Simulation summary

At the r2SCAN+rVV10 + harmonic transition-state theory on rescaled rev-vdW-DF2 geometries and vibrations level, inward hopping of F atoms at the stepped (321) facet of Mo (adsorbed fluorine at 10.8 atoms per nm² (6 per cell), only the most loosely bound atom leaving the adlayer, from its most favorable surface site to its most favorable site at most 2.15 Å below the surface) (remark: not checked against measurements; a lower route may have been missed) shows a log₁₀[k(200 °C)/s⁻¹] of -43.9, a log₁₀[k(300 °C)/s⁻¹] of -34.1 and a log₁₀[k(400 °C)/s⁻¹] of -27.2.